DFT results

formula  case  functional  remark  result
OH-terminated wz-CoO(0001), 5.7 bridge-bonded OH per nm², a model for cobalt's native oxide  reaction Ru(tmm)(CO)3 → Ru(tmm)(CO)2* + CO (Ru(tmm)(CO)3 = tricarbonyl(trimethylenemethane)ruthenium) at a full inhibitor layer of aniline (bound by aniline + OH* → C6H6N* + H2O; 3.6 per nm²), supercell area of 1.40 nm²  optB88-vdW//r²SCAN+rVV10  not checked against measurements; from a constrained structure, not a true saddle; this method nearly closes the oxide's gap  transition-state energy (relative to the separated reactants) 1.46 eV; activation barrier (from the adsorbed state) 2.27 eV; shift of the transition-state energy by the inhibitor (inhibited less uninhibited surface, each at its best site) 0.83 eV
clean Pt(111) surface  reaction Ru(acac)3 → Ru(acac)2* + acac* (Ru(acac)3 = tris(acetylacetonato)ruthenium), supercell area of 1.67 nm²  optB88-vdW//r²SCAN+rVV10  not checked against measurements; a structure isn't fully relaxed; its electronic state is in doubt  reaction energy (from the separated reactants to the adsorbed products, with the surface annealed) -2.20 eV
bare Mo(110)  reaction MoO2Cl2 → MoO2Cl* + Cl* at a full inhibitor layer of hexanethiol (bound by HexSH → C6H13S* + ½ H2; 5.9 per nm²), less one molecule per cell,, 1.54 nm² cell  r²SCAN+rVV10  not checked against measurements; the inhibitors move aside, over an unknown barrier; the reference layer relaxed to a lower form  reaction energy (from the separated reactants to the adsorbed products) -3.14 eV
clean Cu(110) surface  reaction Ru(tmm)(CO)3 → Ru(CO)3* + tmm* (Ru(tmm)(CO)3 = tricarbonyl(trimethylenemethane)ruthenium), supercell area of 1.08 nm²  optB88-vdW//r²SCAN+rVV10  not checked against measurements  reaction energy (from the separated reactants to the adsorbed products, with the surface annealed) -2.37 eV
alpha-cristobalite SiO2(101) with 4.9 surface OCH3 sites/nm²  reaction MoCl5 → MoCl4* + Cl* (opening one of the surface's Si-O bonds), supercell area of 1.63 nm²  rev-vdW-DF2//r²SCAN+rVV10  not checked against measurements  reaction energy (from the separated reactants to the adsorbed products) 1.24 eV
β-Si3N4(0001) with 6.0 Si-H and 6.0 NH per nm²  reaction N-H* + Hf(NMe2)4 → N-Hf(NMe2)3* + HNMe2 (Hf(NMe2)4 = tetrakis(dimethylamido)hafnium), 1.50 nm² cell, gas at 10 Pa  transition-state theory on ωB97M-V//r²SCAN+rVV10  r2SCAN+rVV10 missed its lab check on sticking probabilities  Arrhenius activation energy of the reaction from the adsorbed state (250 °C) 0.98 eV; log10 of the rate constant of the reaction from the adsorbed state in s⁻¹ (250 °C) 0.5; log10 of the reverse rate constant in s⁻¹ (250 °C) 12.2; log10 of the reaction probability per collision (250 °C) -11.5
Cu2O(100) with a bridging OH density of 5.6 nm⁻², as a model of the native oxide on Cu  reaction O-H* + HfCl4 → O-HfCl3* + HCl at a full inhibitor layer of bis(dimethylamino)dimethylsilane (bound by SiMe2(NMe2)2 + H* → SiC4H12N* + C2H7N; 1.4 per nm²), less one molecule per cell,, supercell area of 1.43 nm²  HSE06-D3(BJ)//r²SCAN+rVV10  not checked against measurements  reaction energy (from the separated reactants to the separated products) -1.15 eV
Si(100)-(2×1), with one OH and one H on each dimer, and every OH on the same side of the row  reaction Si-H* + MoCl5 → Si-MoCl4* + HCl, 1.18 nm² cell, gas at 10 Pa  transition-state theory on optB88-vdW//r²SCAN+rVV10  r2SCAN+rVV10 missed its lab check on sticking probabilities; a lower path may exist; a lower, reacted state exists; includes a surface proton's move; with estimated vibrations  log10 of the net rate per site in s⁻¹, ignoring competing reactions (150 °C) -3.2; log10 of the net rate per site in s⁻¹, ignoring competing reactions (250 °C) 0.2; log10 of the net rate per site in s⁻¹, ignoring competing reactions (350 °C) 1.1; log10 of the net rate per site in s⁻¹, ignoring competing reactions (450 °C) 0.9
clean Ru(0001) surface  reaction C8H20NSi* → CH2* + C7H18NSi* at a full inhibitor layer of butyl(dimethylamino)dimethylsilane (bound by SiMe2(nBu)(NMe2) → SiC8H20N* + ½ H2; 1.9 per nm²), supercell area of 1.57 nm²  transition-state theory on optB88-vdW//r²SCAN+rVV10  r2SCAN+rVV10 missed its lab check on layers' densities and losses; with estimated vibrations  Arrhenius activation energy of the forward reaction (250 °C) 0.32 eV; log10 of the rate constant of the forward reaction in s⁻¹ (250 °C) 9.6; log10 of the forward rate per site in s⁻¹, ignoring the reverse reaction (250 °C) 9.6
disordered RuO2 layer on Ru(0001), with 3.8 OH per nm² (a model of ruthenium's native oxide)  reaction RuCpEt(CO)2 → RuC7H5O2* + C2H5* (RuCpEt(CO)2 = dicarbonyl(cyclopentadienyl)(ethyl)ruthenium), 1.57 nm² cell  r²SCAN+rVV10  one patch of a glass that a learned potential made  Bader charge of the reacting O atom at the transition state -0.98 e; Bader charge of the reacting Ru atom at the transition state 0.80 e; Bader charge of the reacting C atom at the transition state 0.00 e
clean TiN(100) surface  reaction [C6H5O]* + MoCl5 → Cl* + [C6H5O]MoCl4 at a full inhibitor layer of phenol (bound by phenol → C6H5O* + ½ H2; 5.6 per nm²), supercell area of 1.78 nm²  optB88-vdW//r²SCAN+rVV10  not checked against measurements; from a constrained structure, not a true saddle  transition-state energy (relative to the separated reactants) 5.12 eV
W(110) with a (2×1) overlayer of 0.5 ML O in threefold hollow sites  reaction [C2H6N]* + HfCl4 → Cl* + [C2H6N]HfCl3* at a full inhibitor layer of (dimethylamino)trimethylsilane (bound by SiMe3(NMe2) → SiC3H9* + C2H6N*; 1.2 per nm²), supercell area of 1.70 nm²  rev-vdW-DF2//r²SCAN+rVV10  not checked against measurements; other bonds change too  reaction energy (from the separated reactants to the adsorbed products) -1.58 eV; reaction energy (from the separated reactants to the separated products) 0.29 eV
a-HfO2 with an OH site density of 6.7 sites/nm²  reaction O-H* + Hf(NMe2)4 → O-Hf(NMe2)3* + HNMe2 (Hf(NMe2)4 = tetrakis(dimethylamido)hafnium) at a full inhibitor layer of hexanethiol (bound by HexSH + OH* → C6H13S* + H2O; 4.2 per nm²), less one molecule per cell,, 1.19 nm² supercell, gas pressure 10 Pa  transition-state theory on optB88-vdW//r²SCAN+rVV10  not checked against measurements; from a constrained structure, not a true saddle; one patch of a glass that a learned potential made; the top may be a constrained point on the way into the layer; with estimated vibrations  log10 of the rate constant of the reaction from the adsorbed state in s⁻¹ (250 °C) -3.5
clean Co(0001) surface  reaction Mo(NtBu)2(NMe2)2 → Mo(NtBu)(NMe2)2* + NtBu* (Mo(NtBu)2(NMe2)2 = bis(tert-butylimido)bis(dimethylamido)molybdenum), 1.47 nm² supercell, gas pressure 10 Pa  transition-state theory on optB88-vdW//r²SCAN+rVV10  r2SCAN+rVV10 missed its lab check on sticking probabilities; a higher saddle may lie on the way  log10 of the net rate per site in s⁻¹, ignoring competing reactions (150 °C) 4.2; log10 of the net rate per site in s⁻¹, ignoring competing reactions (250 °C) 4.1; log10 of the net rate per site in s⁻¹, ignoring competing reactions (350 °C) 4.1; log10 of the net rate per site in s⁻¹, ignoring competing reactions (450 °C) 4.0
θ-TaN(0001), with a full layer of NH in the places of the next N  reaction Mo(CO)6 → Mo(CO)5* + CO, 0.89 nm² cell  rev-vdW-DF2//r²SCAN+rVV10  not checked against measurements; a product has no bond to the surface, and might desorb; a structure isn't fully relaxed; its electronic state is in doubt  reaction energy (from the separated reactants to the adsorbed products) 0.63 eV; reaction energy (from the separated reactants to the separated products) 0.82 eV; desorption energy of the gaseous product 0.19 eV
amorphous WO3 with 4.1 OH per nm² (a model of tungsten's native oxide)  reaction O-H* + MoO2Cl2 → O-MoO2Cl* + HCl at a full inhibitor layer of trimethoxy(propyl)silane (bound by Si(nPr)(OMe)3 + H* → SiC5H13O2* + CH4O; 2.0 per nm²), 1.46 nm² cell  ωB97M-V//r²SCAN+rVV10  not checked against measurements; a product has no bond to the surface, and might desorb; a surface atom is drawn up, over an unknown barrier; one patch of a glass that a learned potential made  reaction energy (from the separated reactants to the adsorbed products) 0.03 eV
bare TiN(100) versus amorphous SiO2 with 4.1 OH per nm²  initial uptake of dicarbonyl(cyclopentadienyl)(ethyl)ruthenium with no inhibitor, precursor at 10 Pa  transition-state theory on r²SCAN+rVV10 (no better than guessing on published processes)  this method missed its lab check on sticking probabilities; first steps on ideal surfaces, not a film's selectivity; one patch of a glass that a learned potential made; the slab has a lower form; this approach missed its lab check on selectivity; uptake on SiO2 is rough; uptake on TiN(100) may be too high  log10 of the uptake rate on TiN(100) over that on SiO2 (150 °C) 6.3
hydroxylated rutile SnO2(110), with 4.7 terminal OH and 4.7 bridging OH per nm²  reaction O-H* + Ru(tmm)(CO)3 → O-Ru(CO)3(tmm·H)* (Ru(tmm)(CO)3 = tricarbonyl(trimethylenemethane)ruthenium) at a full inhibitor layer of (dimethylamino)trimethylsilane (bound by SiMe3(NMe2) + H* → SiC3H9* + C2H7N; 2.3 per nm²), less one molecule per cell,, 1.29 nm² cell, gas at 10 Pa  transition-state theory on rev-vdW-DF2//r²SCAN+rVV10  not checked against measurements; sensitive to the slab's thickness; the product can fall back, so it assumes a further step that takes 1 s; with estimated vibrations  log10 of the net rate per site in s⁻¹, ignoring competing reactions (150 °C) -10.9; log10 of the net rate per site in s⁻¹, ignoring competing reactions (250 °C) -11.4; log10 of the net rate per site in s⁻¹, ignoring competing reactions (350 °C) -11.8
a-MoO3 with 4.1 OH/nm² (Mo native oxide model)  reaction Ru(tmm)(CO)3 → Ru(tmm)(CO)2* + CO (Ru(tmm)(CO)3 = tricarbonyl(trimethylenemethane)ruthenium), supercell area of 1.46 nm²  r²SCAN+rVV10  this method missed its lab check on barriers; an approximate top, which may be no true saddle; its electronic state is in doubt; one patch of a glass that a learned potential made  activation barrier (from the adsorbed state) 1.56 eV; transition-state energy (relative to the separated reactants) 0.79 eV
hydroxylated wurtzite ZnO(0001), with 5.6 bridging OH per nm²  reaction C3H9OSi* + H* → C3H10OSi at a full inhibitor layer of (dimethylamino)trimethylsilane (bound by SiMe3(NMe2) + H* → SiC3H9* + C2H7N; 2.8 per nm²), 1.44 nm² cell  transition-state theory on optB88-vdW//r²SCAN+rVV10  r2SCAN+rVV10 missed its lab check on layers' densities and losses; the polar slab has an unscreened field; the saddle may be that of another motion  log10 of the net rate per site in s⁻¹, ignoring competing reactions (150 °C) -12.4; log10 of the net rate per site in s⁻¹, ignoring competing reactions (250 °C) -6.5; log10 of the net rate per site in s⁻¹, ignoring competing reactions (350 °C) -2.6; log10 of the net rate per site in s⁻¹, ignoring competing reactions (450 °C) 0.2
hydroxylated (0001) face of hexagonal La2O3 at an areal OH density of 10.0 nm⁻²  reaction [C4H9S]* + Ru(tmm)(CO)3 → [C4H9S]Ru(tmm)(CO)2* + CO (Ru(tmm)(CO)3 = tricarbonyl(trimethylenemethane)ruthenium) at a full inhibitor layer of butanethiol (bound by BuSH + OH* → C4H9S* + H2O; 5.8 per nm²), 1.20 nm² supercell, gas pressure 10 Pa  transition-state theory on optB88-vdW//r²SCAN+rVV10  not checked against measurements; from a constrained structure, not a true saddle; the slab has a lower form; the surface has many forms, and lower ones may exist; with estimated vibrations  log10 of the rate constant of the reaction from the adsorbed state in s⁻¹ (250 °C) -48.2
Ge(100)-(2×1), with one H on each dimer atom  reaction Ge-H* + MoF6 → Ge-MoF5* + HF, 1.28 nm² cell  rev-vdW-DF2//r²SCAN+rVV10  r2SCAN+rVV10 missed its lab check on barriers; the path was followed in a higher electronic state  transition-state energy (relative to the separated reactants) 0.82 eV
a-InGaZnO4 with an OH site density of 6.9 sites/nm²  reaction O-H* + Ru(EtCp)2 → O-Ru(EtCp)* + EtCpH (Ru(EtCp)2 = bis(ethylcyclopentadienyl)ruthenium) at a full inhibitor layer of aniline (bound by aniline + OH* → C6H6N* + H2O; 4.3 per nm²), 1.16 nm² supercell, gas pressure 10 Pa  transition-state theory on r²SCAN+rVV10  not checked against measurements; a higher saddle may lie on the way; one patch of a glass that a learned potential made; the slab has a lower form; with estimated vibrations  Arrhenius activation energy of the reaction from the adsorbed state (250 °C) 3.86 eV; log10 of the prefactor of the reaction from the adsorbed state in s⁻¹ (250 °C) 12.7; log10 of the rate constant of the reaction from the adsorbed state in s⁻¹ (250 °C) -24.5; log10 of the reverse rate constant in s⁻¹ (250 °C) 12.2; log10 of the reaction probability per collision (250 °C) -36.5
a-Al2O3 with 7.2 F/nm²  tetrakis(ethylmethylamido)hafnium adsorbed, supercell area of 2.22 nm²  HSE06-D3(BJ)//r²SCAN+rVV10  not checked against measurements; includes a rearrangement of the surface; one patch of a glass that a learned potential made; the slab has a lower form  molecular adsorption energy (negative if bound) -3.02 eV